Calculated properties

Se on Te's site in Bi3SbTe6 in R-3m (an ordered alloy, on the 3a site with 6 Bi neighbours at a mean 3.26 Å) was studied in DFT-HSE06 (remark: this method missed its lab check), where its single stable charge state of the dopant equals 0.00 e.
Within CCSD(T)//ωB97X-D3(BJ), the gas-phase ion-pair formation e⁻ + InMe2(SiCl3) → InMe(SiCl3)⁺ + CH3⁻ + e⁻ (remark: not checked against measurements) is found to have a thermodynamic energy threshold E_thr at 0 K of 8.97 eV.
Ga on Al's site next to Ge on Al's site in alpha-Al2O3 in R-3c (charge +1, atom: Ge with 6 O at 1.86 to 1.95 Å, part of the defect) was studied in DFT-r2SCAN, where its ground-state Bader charge of Ge equals 2.52 e.
A Zn atom (bonded to 4 O; 2.83 Å from the defect) at an O vacancy with one H 2.5 Å away (charge -1; as H on metal; the missing O was bonded to 1 In and 3 Zn; the metals nearest to the vacant site are Zn at 1.5 Å, Zn at 1.7 Å, In at 2.1 Å, Zn at 2.1 Å and Zn at 3.1 Å) in amorphous In-Zn-O with In:Zn = 1:3 was studied in HSE06 on r²SCAN geometries (remark: such values missed their lab check; a learned potential made the glass; it may ionize in a larger cell; metals trap two of the electrons, and in HSE06 such forms are almost never as stable as charge +1), where its zinc-67 quadrupolar coupling C_Q equals 22.4 MHz.